{"compound": "wurtzite AlN with Sc on 37.5% of the cation sites", "system": "stress-free, one quasi-random Al30Sc18N48 cell", "method": "r2SCAN+rVV10", "cell volume normalised by the number of cation sites [Å³]": 23.32, "lattice parameter ratio c/a": 1.524, "average internal cell parameter u, in units of c": 0.3964}
{"compound": "Si", "system": "Sb_Si-C_i complex, charge +2, spin 1/2, about Cs symmetry, nucleus: Si with 1 C at 1.82 Å, 2 Si at 2.33 Å and 1 Sb at 2.68 Å, 1.82 Å from the atom with the most spin", "method": "PBEsol on HSE06 geometries", "remark": "another electronic state than HSE06's; the isotropic part lacks core polarization", "A_iso(²⁹Si) [MHz]": 8.01, "²⁹Si dipolar hyperfine coupling T (A∥ = a_iso + 2T) [MHz]": 0.54}